Calculated properties

K2Na2W3MoO12 (space group Amm2, orthorhombic) was studied in r²SCAN+U, where its Mo spin moment magnitude (with SOC) equals 1.14 μB and its spin contribution to the total magnetic moment with SOC equals 2.31 μB per formula unit.